DFT results

| Compound | System | Functional | Remark | Result |
|---|---|---|---|---|
| reaction AlH(CH3)2* → AlH(CH3)* + CH3* on Al-terminated γ-TiAl(110) precovered with 7.3 I per nm² | slab area 1.37 × 10⁻¹⁴ cm² per cell | harmonic transition-state theory on optB88-vdW//rev-vdW-DF2 | the same calculation in rev-vdW-DF2 missed its lab check on clean surfaces' barriers; the layer has a lower arrangement that the search missed; the barrier may be too high, as the path starts above the reactants' lowest state; the surface itself rearranges; counts from the reactant's rearranged layer; the top may be too high, as its layer is in a higher form than the reactant's; the search may have missed a lower arrangement of the layer; may include a further rebuilding of the surface; any barrier to entering the layer is left out; no saddle was found on the path | log10 of the probability of reaction per impinging gas molecule at 300 °C, provided the layer does not block it -8.7 |
| Rh(acac)3* → Rh(acac)2* + acac* on acac-modified Rh(211) (acac coverage 1.1 nm⁻²) | 1.78 nm² cell, acac: acetylacetonate | harmonic transition-state theory on optB88-vdW//rev-vdW-DF2 | the same calculation in rev-vdW-DF2 missed its lab check on clean surfaces' barriers; any barrier to entering the layer is left out; DFT didn't follow the whole path; may be too fast, as any rise to the separated fragments isn't counted | log10 of the probability of reaction per impinging gas molecule at 300 °C, provided the layer does not block it 0.0 |
| the reaction Ir(EtCp)(chd)* → Ir(cyclo[CH2CHCHCHCHCH])(EtCp)* + H* on Ir(111) precovered with 5.0 O per nm² | 1.61 nm² cell, chd: 1,3-cyclohexadiene | harmonic transition-state theory on optB88-vdW//rev-vdW-DF2 | the same calculation in rev-vdW-DF2 missed its lab check on clean surfaces' barriers; any barrier to entering the layer is left out; may be too fast, as any rise to the separated fragments isn't counted | log10 of the probability of reaction per impinging gas molecule at 300 °C, provided the layer does not block it 0.0 |
| reaction Cu(P(CH3)3)(acac)* → Cu(CH3C(O)CHC(CH2)O)(P(CH3)3)* + H* on Al-terminated θ-CuAl2(001) precovered with 15.9 Al per nm² | 1.83 nm² cell, acac: acetylacetonate | harmonic transition-state theory on optB88-vdW//rev-vdW-DF2 | the same calculation in rev-vdW-DF2 missed its lab check on clean surfaces' barriers; the surface itself rearranges; may be too fast, as any rise to the separated fragments isn't counted | log10 of the probability of reaction per surface impingement from the gas at 300 °C 0.0 |